Simulation summary

formula, symmetry, functional, remark, result
In4TiS4, "P2_1/c, no. 14", r2SCAN+rVV10, -, G 8 GPa; Young's modulus 20 GPa
ScCo2NiB, "P4/mmm, no. 123", r2SCAN meta-GGA, -, net magnetic moment μ 0.0 μB/atom
MgNiO2, "R-3m, no. 166", r2SCAN+U, -, maximum on-site magnetic moment 1.69 μ_B; volume magnetization μ0M 0.00 T; energy by which FM order is favored over the best competing order -2.8 meV per magnetic atom
Co3RuPd2(001), "P2_1/m, no. 11", r2SCAN meta-GGA, "on (001), next to Pd", energy barrier for dissociating gaseous H2O on the surface (r²SCAN) 1.17 eV; r2SCAN H2O* dissociation barrier 1.49 eV; transition-state energy ETS for dissociative adsorption of H2O (r²SCAN) 1.17 eV; r2SCAN energy of H2O fragments coadsorbed on neighboring sites 0.70 eV
Rb2LiVSe4, Fddd, r2SCAN+rVV10, -, volume per atom 30 Å³ per atom
Zr3Al(210), "Pm-3n, no. 223", r2SCAN meta-GGA, -, work function Φ 3.9 eV
Sr15AcBiHf15O48, "P1, no. 1", r2SCAN0, -, volume per atom 14 Å³ per atom
LuBiMg2O6, "R3, no. 146", HSE06 hybrid DFT, -, calculated smallest direct gap 3.16 eV